DFT results

| Formula | Space group | Method | Remark | Electron band mass [mₑ] |
|---|---|---|---|---|
| HgCd₃STe₃ | R3m, rhombohedral | r²SCAN | doubtful: the gap is so narrow that the bands may be inverted | 0.04 |
| Zn₃Zr₂TiN₆ | P31m, trigonal | MGGAC | doubtful | 1.60 |